{"formula": "amorphous In-Ga-Zn oxide (In:Ga:Zn = 1:2:1)", "case": "O atom (bonded to 1 In and 2 Ga; 2.23 Å from the defect) at interstitial H (charge -1; as a hydroxyl; nearest metals Ga at 2.4 Å, Ga at 2.5 Å, In at 3.1 Å, Ga at 3.3 Å and Ga at 3.3 Å)", "xc": "LAK on r2SCAN geometries", "remark": "such values missed their lab check; a learned potential made the glass; metals trap two of the electrons, and in HSE06 such forms are almost never as stable as charge +1; includes a lasting rearrangement of the glass", "¹⁷O C_Q [MHz]": 3.34}
{"formula": "amorphous indium zinc oxide with an atomic In:Zn ratio of 1:2", "case": "O atom (bonded to 1 In and 3 Zn at 1.96 to 2.21 Å), defect-free, melt-quenched sample 5", "xc": "LAK on r2SCAN geometries", "remark": "such values missed their lab check; a learned potential made the glass", "¹⁷O C_Q [MHz]": -1.80}
{"formula": "a-In–Ga–Zn–O with cation ratio In:Ga:Zn = 3:2:1", "case": "O atom (bonded to 1 Ga and 2 Zn; 3.32 Å from the defect) at an O vacancy (charge 0; the missing O was bonded to 2 In, 1 Ga and 1 Zn; nearest metals Ga at 1.5 Å, In at 2.1 Å, In at 2.6 Å, Zn at 2.9 Å and Zn at 3.0 Å)", "xc": "LAK on r2SCAN geometries", "remark": "such values missed their lab check; a learned potential made the glass", "¹⁷O C_Q [MHz]": 4.60}
{"formula": "amorphous gallium zinc oxide with an atomic Ga:Zn ratio of 2:1", "case": "O atom (bonded to 2 Ga and 1 Zn; 3.63 Å from the defect) at interstitial H (charge -1; as H on metal; nearest metals Ga at 1.7 Å, Zn at 1.8 Å, Ga at 2.2 Å, Zn at 3.0 Å and Ga at 3.1 Å)", "xc": "DFT (r2SCAN)", "remark": "such values missed their lab check; a learned potential made the glass; usually not the lowest form at this charge; the sign means little, as η is near 1", "¹⁷O C_Q [MHz]": -4.54, "η (EFG)": 0.95}
{"formula": "a-In–Ga–Zn–O with cation ratio In:Ga:Zn = 1:3:6", "case": "O atom (bonded to 1 In and 2 Ga; 3.53 Å from the defect) at an O vacancy holding one H (charge -1; as H on metal; the missing O was bonded to 1 In, 1 Ga and 2 Zn; nearest metals Zn at 1.9 Å, Zn at 2.0 Å, Ga at 2.0 Å, In at 2.2 Å and Zn at 2.8 Å)", "xc": "LAK on r2SCAN geometries", "remark": "such values missed their lab check; a learned potential made the glass; it may ionize in a larger cell; metals trap two of the electrons, and in HSE06 such forms are almost never as stable as charge +1", "¹⁷O C_Q [MHz]": 3.96}
{"formula": "amorphous In-Zn oxide (In:Zn = 1:5)", "case": "O atom (bonded to 1 In and 3 Zn; 1.71 Å from the defect) at interstitial H (charge +1; as a hydroxyl; nearest metals Zn at 2.4 Å, Zn at 2.4 Å, Zn at 2.5 Å, In at 2.7 Å and Zn at 2.7 Å)", "xc": "DFT (r2SCAN)", "remark": "such values missed their lab check; a learned potential made the glass", "¹⁷O C_Q [MHz]": -2.69, "η (EFG)": 0.11}
{"formula": "amorphous indium gallium oxide with an atomic In:Ga ratio of 1:1", "case": "O atom (bonded to 2 In and 1 Ga; 3.64 Å from the defect) at an O vacancy with one H 3.2 Å away (charge -1; as H on metal; the missing O was bonded to 3 In and 1 Ga; the metals nearest to the vacant site are Ga at 1.7 Å, In at 1.8 Å, In at 2.5 Å, Ga at 3.6 Å and Ga at 3.7 Å)", "xc": "HSE06 on r2SCAN geometries", "remark": "such values missed their lab check; a learned potential made the glass; metals trap two of the electrons, and in HSE06 such forms are almost never as stable as charge +1", "¹⁷O C_Q [MHz]": 5.40}
{"formula": "amorphous In-Ga oxide (In:Ga = 1:5)", "case": "O atom (bonded to 3 Ga; 2.72 Å from the defect) at an O vacancy holding one H (charge +1; as H on metal; the missing O was bonded to 3 Ga; nearest metals Ga at 1.8 Å, Ga at 1.9 Å, Ga at 2.2 Å, Ga at 3.6 Å and Ga at 3.8 Å)", "xc": "DFT (r2SCAN)", "remark": "such values missed their lab check; a learned potential made the glass", "¹⁷O C_Q [MHz]": 4.71, "η (EFG)": 0.87}